{"compound": "C₆H₆AgClO₄", "space_group": "Cmcm", "method": "r2SCAN+rVV10", "remark": "without LO-TO splitting", "highest optical phonon frequency at Γ [cm⁻¹]": 3201}
{"compound": "PtMnNi₂O₈", "space_group": "P2/m", "method": "r2SCAN+U", "remark": "without LO-TO splitting", "highest optical phonon frequency at Γ [cm⁻¹]": 693}
{"compound": "Sr2VS4", "space_group": "P21/m", "method": "r2SCAN+rVV10", "remark": "without LO-TO splitting", "highest optical phonon frequency at Γ [cm⁻¹]": 468}
{"compound": "Ni(H₂PO₄)₂·2H₂O", "space_group": "P2₁/c", "method": "r2SCAN+U+rVV10", "remark": "without LO-TO splitting", "highest optical phonon frequency at Γ [cm⁻¹]": 3384}
{"compound": "Ge₃Te₂Se", "space_group": "P-3m1", "method": "r2SCAN+rVV10", "remark": "has imaginary modes; without LO-TO splitting", "highest optical phonon frequency at Γ [cm⁻¹]": 175}
{"compound": "CdZr₂", "space_group": "I4/mmm", "method": "r2SCAN", "remark": "without LO-TO splitting", "highest optical phonon frequency at Γ [cm⁻¹]": 173}
{"compound": "Sr3DyRhO6", "space_group": "R-3c", "method": "r2SCAN", "remark": "without LO-TO splitting", "highest optical phonon frequency at Γ [cm⁻¹]": 581}
{"compound": "SrBa₂O₃", "space_group": "Immm", "method": "r2SCAN", "remark": "without LO-TO splitting", "highest optical phonon frequency at Γ [cm⁻¹]": 329}
{"compound": "BiLa₆O₁₂", "space_group": "R-3", "method": "r2SCAN", "remark": "without LO-TO splitting", "highest optical phonon frequency at Γ [cm⁻¹]": 563}
{"compound": "SbBO₃", "space_group": "P2₁/c", "method": "r2SCAN+rVV10", "remark": "without LO-TO splitting", "highest optical phonon frequency at Γ [cm⁻¹]": 1289}
{"compound": "Cu₂SrGeS₄", "space_group": "P3₂21", "method": "r2SCAN", "remark": "without LO-TO splitting", "highest optical phonon frequency at Γ [cm⁻¹]": 401}
{"compound": "AlZnIrTi", "space_group": "F-43m", "method": "r2SCAN", "remark": "without LO-TO splitting", "highest optical phonon frequency at Γ [cm⁻¹]": 297}
{"compound": "SrCoTeO5", "space_group": "C2/c", "method": "r2SCAN+U", "remark": "without LO-TO splitting", "highest optical phonon frequency at Γ [cm⁻¹]": 784}
{"compound": "URb₂O₄", "space_group": "I4/mmm", "method": "r2SCAN", "remark": "without LO-TO splitting", "highest optical phonon frequency at Γ [cm⁻¹]": 674}
{"compound": "WO₈P₂", "space_group": "C2/m", "method": "r2SCAN+rVV10", "remark": "without LO-TO splitting", "highest optical phonon frequency at Γ [cm⁻¹]": 1309}
{"compound": "LuMoO4Br", "space_group": "P-1", "method": "r2SCAN", "remark": "without LO-TO splitting", "highest optical phonon frequency at Γ [cm⁻¹]": 965}
{"compound": "LaCr2Al20", "space_group": "Fd-3m", "method": "r2SCAN", "remark": "without LO-TO splitting", "highest optical phonon frequency at Γ [cm⁻¹]": 413}
{"compound": "Pb2TmSbO6", "space_group": "C2/m", "method": "r2SCAN", "remark": "has imaginary modes; without LO-TO splitting", "highest optical phonon frequency at Γ [cm⁻¹]": 751}
{"compound": "RbH2Cl3", "space_group": "C2/c", "method": "r2SCAN", "remark": "without LO-TO splitting", "highest optical phonon frequency at Γ [cm⁻¹]": 1923}
{"compound": "Cu₄Ti₃", "space_group": "I4/mmm", "method": "r2SCAN", "remark": "without LO-TO splitting", "highest optical phonon frequency at Γ [cm⁻¹]": 322}
{"compound": "Ba3Sr2CaS6", "space_group": "C2/m", "method": "r2SCAN+rVV10", "remark": "without LO-TO splitting", "highest optical phonon frequency at Γ [cm⁻¹]": 247}
{"compound": "InLaO₃", "space_group": "P2₁/m", "method": "r2SCAN", "remark": "without LO-TO splitting", "highest optical phonon frequency at Γ [cm⁻¹]": 618}
{"compound": "MnMg₃O₄", "space_group": "I4/mmm", "method": "r2SCAN+U", "remark": "without LO-TO splitting", "highest optical phonon frequency at Γ [cm⁻¹]": 520}
{"compound": "Sr3MgTa2O9", "space_group": "P-3m1", "method": "r2SCAN", "remark": "has imaginary modes; without LO-TO splitting", "highest optical phonon frequency at Γ [cm⁻¹]": 879}